Computed values

Formula; Symmetry; Theory; B0 [GPa]
TaIr; #51; r2SCAN; 292
K5P3O10; #15; r2SCAN+rVV10; 34
Ba3ZrNb5O12; P4/nmm; r2SCAN; 185
Mg17Al11Sn; #8; r2SCAN; 53
MgHg2Te3; #156; r2SCAN+rVV10; 41
Ba9In4H; #87; r2SCAN+rVV10; 19
Mn2RhSe4; #12; r2SCAN; 75
CaLa2SnO6; #146; r2SCAN; 126